We ran GGA-PBEsol on monoclinic V2W3C2N3 (Pm) and found that its density of states within about 0.2 eV of the Fermi level is 0.196 states/eV per atom.
We ran GGA-PBEsol on trigonal Zn3SeTe2 (P-3m1) (keeping the Sn3SeTe2 lattice) and found that its density of states within about 0.2 eV of the Fermi level is 0.568 states/eV per atom.
When hexagonal MoReS4 (P-6m2) is calculated with rVV10, the density of states within about 0.2 eV of the Fermi level is 0.539 states/eV per atom, the spin polarisation near the Fermi level is 24.55 % and the largest spin moment on one atom is 0.377 μB.
We ran LDA on Mn3PtRu2Sb3 (P3m1) and found that its density of states within about 0.2 eV of the Fermi level is 0.666 states/eV per atom, its spin polarisation near the Fermi level is 15.65 % and its largest spin moment on one atom is 3.575 μB.
When ScCu2 (I4/mmm) is calculated with RPBE, the density of states within about 0.2 eV of the Fermi level is 0.409 states/eV per atom and the mean Fermi velocity is 4.891 10⁵ m/s.
We ran rev-vdW-DF2 on BiTaTe4 (P-6m2) (-2.25% uniaxial strain along [11-20]) and found that its density of states within about 0.2 eV of the Fermi level is 0.863 states/eV per atom, its energy relative to the unstrained cell is 1.368 meV/atom and its uniaxial stress, positive in tension is -0.520 GPa.
We ran r2SCAN+D3(BJ)-ATM on CsCl-type thorium monophosphide and found that its density of states within about 0.2 eV of the Fermi level is 0.725 states/eV per atom and its mean Fermi velocity is 5.230 10⁵ m/s.
We ran WC on tetragonal AuSn3 (I4/mmm) and found that its density of states within about 0.2 eV of the Fermi level is 0.464 states/eV per atom.
We ran BLYP on WP2 (Cmc21) and found that its density of states within about 0.2 eV of the Fermi level is 0.177 states/eV per atom.
When orthorhombic Pd3AlPb2Br2 (Imm2) is calculated with rev-vdW-DF2 (remark: doubtful: the k-mesh, or the interpolation on it, may be too coarse), the density of states within about 0.2 eV of the Fermi level is 0.350 states/eV per atom.
We ran SCAN on ThCr2Si2-type BaPd2As2 and found that its density of states within about 0.2 eV of the Fermi level is 0.407 states/eV per atom.
We ran WC on cubic SrMoO3 (strontium molybdate(IV)) (Pm-3m) (under 20 GPa) and found that its density of states within about 0.2 eV of the Fermi level is 0.315 states/eV per atom.
When orthorhombic WCu (Pmma) (keeping the WIr lattice) is calculated with r²SCAN, the density of states within about 0.2 eV of the Fermi level is 0.608 states/eV per atom and the mean Fermi velocity is 4.591 10⁵ m/s.
When orthorhombic ordered RuBr1.5I1.5 (Amm2) is calculated with PBE+D3(BJ), the density of states within about 0.2 eV of the Fermi level is 0.770 states/eV per atom.
When TiCoCuAl (P4mm) is calculated with WC, the density of states within about 0.2 eV of the Fermi level is 0.697 states/eV per atom and the mean Fermi velocity is 3.023 10⁵ m/s.
We ran GGA-PBEsol on orthorhombic Hf2ZrV (Imm2) and found that its density of states within about 0.2 eV of the Fermi level is 1.361 states/eV per atom, its mean Fermi velocity is 2.244 10⁵ m/s, its spin polarisation near the Fermi level is -34.20 % and its largest spin moment on one atom is 1.809 μB.